Calculated properties

hydroxylated ZnO(10-10) surface of wurtzite with 3.0 terminal OH, 3.0 bridging OH and 3.0 H2O molecules per nm², N atom (in C6H18N3Zr; bonded to 2 C and Zr; one of 3 alike) of the adsorbed product of the step O-H* + Zr(NMe2)4 → O-Zr(NMe2)3* + HNMe2, θ = 0.75 nm⁻²; PBEsol ΔSCF on r2SCAN+rVV10 geometries (remark: not checked against measurements; the product may have lower forms); N 1s XPS chemical shift referenced to nitrogen bonded to 2 C and Zr in gaseous tetrakis(dimethylamido)zirconium(IV) -0.79 eV
CHCHCHCHCH* → CHCHCHCHC* + H* on the Si-terminated Mo5Si3(110) surface; RPBE//rev-vdW-DF2 (remark: not checked against measurements); surface reaction energy ΔE, each adsorbate in its own cell -0.16 eV
wurtzite aluminium nitride, O–C defect pair (O_N–C_N), charge -1, spin 1/2, about Cs symmetry, nucleus: C with 4 Al at 1.89 to 1.90 Å, part of the defect, 3.57 Å from the atom with the most spin; HSE06 (remark: this charge is never the stable one); atomic spin population (Voronoi partitioning) 0.004 electrons; spin-up minus spin-down s occupation in the atom's PAW sphere 0.001 electrons; integrated p spin density inside the atomic PAW sphere 0.001 electrons
MFM capacitor at V = 0 (film: Pca21 HfO2 (001), both electrodes: W (110)), 8 cation planes thick, bcc W strained to fit the film, abrupt single-domain model, polarization counted from cubic fluorite, with 1/2 H added for each outermost cation at its top interface, polarized away from the top interface; r2SCAN+rVV10 (remark: not checked against measurements); fraction of the bulk out-of-plane polarization retained at the center of the film 104 %
bare Pt(111), one impact of a neutral 4 eV Xe atom, incident at 45° from the normal, on a line that passes 1.61 Å from Pt at the top and 0.84 Å from Pt at the top, slab at 0 K, depths below the host's highest atom, negative above it; r2SCAN molecular dynamics (remark: one trajectory, not a mean); projectile depth at 142.4 fs -2.18 Å; projectile depth at 178.4 fs -2.31 Å; projectile depth at 244.4 fs -2.88 Å; projectile depth at 304.4 fs -3.47 Å; projectile depth at 334.4 fs -3.77 Å; projectile depth at 394.4 fs -4.35 Å
splitting of Hf(HBr)(NH)Br* into Hf(NH)Br* + HBr* on the mixed hafnium/nitrogen-terminated HfN(100) surface; optB88-vdW//rev-vdW-DF2 (remark: the same calculation in rev-vdW-DF2 missed its lab check; freeing the products takes more than this barrier; a reactant or product has no intact minimum; further bonds break past the saddle); activation energy (Ea) relative to the adsorbed reactant state 0.15 eV
α-cristobalite SiO2(101) surface with a single-silanol density of 4.9 nm⁻², reaction O-InEt2* + O3 → O-InEt(OOOEt)* (oxidant's insertion; following O-H* + InEt3 → O-InEt2* + C2H6; the grafted In is bonded to one O and one OH of the surface), lateral cell area of 1.63 nm²; ωB97M-V//r2SCAN+rVV10 (remark: not checked against measurements; its electronic state is in doubt; one determinant describes ozone poorly); ETS − E(separated reactants) -0.71 eV; reverse activation barrier Ea(rev) 2.66 eV
hydroxylated anatase TiO2(001), with 4.7 terminal OH per nm², surface Ti atom (bonded to 6 O; 1.5 Å below the adsorbate-free surface's top heavy atom) beside intact adsorbed SiH2Cl2, coverage 0.78 per nm²; HSE06 ΔSCF on r2SCAN+rVV10 geometries (remark: its lab check passed, but had no case like this; the real surface's full reconstruction is left out; partly dissociated, with a bond stretched by over 18%; less sure for a transition metal in a compound); Ti 2p3/2 chemical shift referenced to the substrate's own Ti 2p3/2 line -0.20 eV
gaseous CCl3I, name: trichloroiodomethane; binary-encounter-Bethe (BEB) theory on G0W0 levels//ωB97X-D3(BJ) (remark: this method missed its lab check); maximum total ionisation cross section by electron impact 17.2 Å²
Ga on As's site near the interface of Al2O3 on cation-terminated In0.5Ga0.5As(001), 5.0 Å into the In0.5Ga0.5As from interface 1, the upper cation-terminated (001) face of In0.5Ga0.5As against Al2O3, at a site bonded to 2 Ga + 2 In; HSE06 (remark: one site in one model; one charge is only metastable; this method missed its lab check); -1/-2 trap level above the In0.5Ga0.5As valence band edge 0.76 eV; CTL (-1/-2) depth below the In0.5Ga0.5As CBM -0.24 eV; E(-1/-2) − EV, with EV of amorphous Al2O3 3.15 eV; depth of the (-1/-2) defect level below the conduction band edge of amorphous Al2O3 2.29 eV
the gas-phase protolysis AlHCl2 + H2 → AlH2Cl + HCl; PW6B95-D3(BJ)//ωB97X-D3(BJ); reaction enthalpy ΔHr (298 K) 146.8 kJ mol⁻¹
elementary step SiCl2OC(CH3)(CHC(CH3)(O))(ads) → SiClOC(CH3)(CHC(CH3)(O))(ads) + Cl(ads) on ScSi(010) with Sc/Si termination, indexed with axes c < a < b; r2SCAN+rVV10//rev-vdW-DF2 (remark: the same calculation in rev-vdW-DF2 missed its lab check); activation energy (Ea) relative to the adsorbed reactant state 0.16 eV
reaction Rh(cod)(Cp)* → Rh(cyclo[CCHCHCHCH])(cod)* + H* on Rh(211) precovered with 7.9 NH per nm², 1.78 nm² cell, cod: 1,5-cyclooctadiene; RPBE//rev-vdW-DF2 (remark: it binds differently on the clean surface); TS energy shift, covered minus clean surface, gas-referenced 0.96 eV
amorphous InGaZnO_x (In/Ga/Zn molar ratio 3/1/1), H atom (neighbours In at 1.84 Å (which has 5 O), In at 1.97 Å (5 O), In at 2.38 Å (5 O); nearest O at 2.35 and 2.51 Å) at an O vacancy with one H 3.6 Å away (charge -1; as H on metal; the missing O was bonded to 3 In; the metals nearest to the vacant site are Ga at 1.7 Å, In at 1.7 Å, In at 2.3 Å, In at 3.1 Å and In at 3.1 Å); r2SCAN (remark: such values missed their lab check, which had only other elements; a learned potential made the glass; it may ionize in a larger cell; metals trap two of the electrons, and in HSE06 such forms are almost never as stable as charge +1); nuclear quadrupole coupling constant C_Q of ²H 0.045 MHz; EFG asymmetry parameter η 0.75
metathesis reaction AlF3 + SnCl4 → AlClF2 + SnCl3F in the gas phase; collision-limit rate theory on PW6B95-D3(BJ)//ωB97X-D3(BJ) (remark: not checked against measurements; no saddle was found, and the real rate may be far lower); log10 of an upper bound on the high-pressure-limit rate coefficient in cm³ molecule⁻¹ s⁻¹ at 100 °C -16.0; log10 of an upper bound on the high-pressure-limit rate coefficient in cm³ molecule⁻¹ s⁻¹ at 200 °C -14.3; log10 of an upper bound on the high-pressure-limit rate coefficient in cm³ molecule⁻¹ s⁻¹ at 300 °C -13.2; log10 of an upper bound on the high-pressure-limit rate coefficient in cm³ molecule⁻¹ s⁻¹ at 400 °C -12.4
monoclinic hafnium dioxide, C–Ba defect pair (C_O–Ba_Hf), charge +1, spin 1/2, on the O site with 3 Hf at a mean 2.08 Å, about C1 symmetry, nucleus: O with 1 C at 1.42 Å and 3 Hf at 2.21 to 2.35 Å, 1.42 Å from the atom with the most spin; HSE06 (remark: this charge is never the stable one); ¹⁷O principal hyperfine coupling constant (smallest in magnitude) 0.07 MHz; ¹⁷O principal hyperfine coupling constant (middle by magnitude) 1.79 MHz; principal component of A(¹⁷O) with the largest absolute value -41.8 MHz; core-polarisation term of the isotropic ¹⁷O HFCC 9.97 MHz
amorphous Ga-Zn oxide (Ga:Zn = 1:2), Ga atom (bonded to 4 O; 3.35 Å from the defect) at interstitial H (charge -1; as H on metal; nearest metals Zn at 1.7 Å, Ga at 1.7 Å, Ga at 2.7 Å, Zn at 2.8 Å and Zn at 3.1 Å); HSE06 on r2SCAN geometries (remark: such values missed their lab check; a learned potential made the glass; usually not the lowest form at this charge); ⁷¹Ga QCC (C_Q) -16.8 MHz
Si at the Σ9 (221)[1-10] symmetric tilt grain boundary in bcc W, substituting for W, 1.11 solute atoms per nm²; LAK + Landauer transport (remark: the same calculation in r2SCAN missed its lab check on pure metals' clean boundaries; may not be converged); RA_doped − RA_clean 0.15 fΩ m²; resistance–area product (RA) 2.33 fΩ m²; average electron reflection coefficient 62.8 %; Landauer G/A 0.2696 ×10¹⁵ S/m²
InGaZnO4 (indium gallium zinc oxide) (P2/m, No. 10), Zn–Si defect pair (Zn_Ga–Si_Ga), ordered-cation model, N↑ − N↓ equivalent to 1 μB at q = +1 and 0 μB at q = 0; DD-r2SCAN; configuration-coordinate difference ΔQ between the q = +1 and q = 0 equilibrium geometries 3.19 amu^½ Å; largest shift in atomic position between the relaxed +1 and 0 charge states 0.17 Å
amorphous In-Ga-Zn oxide (In:Ga:Zn = 1:3:6), H atom (neighbours Zn at 1.64 Å (which has 3 O), Zn at 1.69 Å (3 O); nearest O at 2.87 and 2.89 Å) at an O vacancy holding one H (charge +1; as H on metal; the missing O was bonded to 4 Zn; nearest metals Zn at 1.8 Å, Zn at 2.1 Å, Zn at 2.7 Å, Zn at 2.8 Å and Ga at 3.5 Å); HSE06 on r2SCAN geometries (remark: such values missed their lab check, which had only other elements; a learned potential made the glass); nuclear quadrupole coupling constant C_Q of ²H 0.067 MHz; EFG asymmetry parameter η 0.44
Mo-site-doped 2H-MoTe2 (P63/mmc) with an atomic ratio Nb/(Mo + Nb) of 4.17% (5.4×10²⁰ cm⁻³), neutral impurities arranged periodically in the bulk layered host, at the pure host's r2SCAN+rVV10 lattice constants; r2SCAN on r2SCAN+rVV10 geometries (remark: the same calculation in HSE06 missed its lab check); change in conductivity effective mass on including SOC (pristine host, rigid-band model, same hole density) -1 %
a-Al2SiO5, one Ne atom, at one cell's bottleneck, in a ring of 3 Al, 3 Si and 6 O atoms, centred 1.69 Å from the nearest atom of the undisturbed glass, closest contact Ne to O 2.36 Å, at the transition state; r2SCAN+rVV10 (remark: a learned potential made the glass); net atomic charge on Ne (Bader) -0.05 e; displacement of the most displaced atom of the amorphous host 0.70 Å; ΔE_strain of the amorphous host 0.45 eV
β-ZrF4(-111), reaction Zr(NMe2)2* + 2 F* → Zr vacancy + ZrF2(NMe2)2(g) at a top Zr atom (originally bonded to 6 F), 1.80 nm² cell; RPBE//r2SCAN+rVV10 (remark: not checked against measurements; a state may be metastable); energy change on desorption of the etch product -0.06 eV
MFM capacitor at V = 0 (film: Pca21 HfO2 (001), both electrodes: Mo (110)), 8 cation planes thick, bcc Mo strained to fit the film, abrupt single-domain model, polarization counted from cubic fluorite, with 1/2 O added and 1/2 H added for each outermost cation at its top interface, polarized toward the top interface, at the interface that the polarization points toward; r2SCAN+rVV10 (remark: not checked against measurements); Hf(film)–Mo(electrode) contacts per unit interface area 26.7 per nm²; smallest interatomic separation between film-side Hf and electrode-side Mo 2.95 Å; average Hf(film)–Mo(electrode) contact distance 3.33 Å